Computed values

BaAu₃Ge, (100)-oriented film, with a thickness of about 12 Å, orientation given in the ordered crystal's own axes by r²SCAN => work function 3.75 eV
Sc3IrRh2Sn3 in P-62m, (10-10) surface, 12.8 Å film by GGA-PBEsol => theoretical electronic band gap 0.00 eV
InHBr in C2/m, (001) surface, 17.9 Å film by HSE03 (remark: doubtful: it includes the strain energy of another functional's geometry) => γ_surf 0.06 J/m2
Li₂CN₂ in I4/mmm, tetragonal, (100) slab, film 7.3 angstroms in thickness by LAK => EA 1.32 eV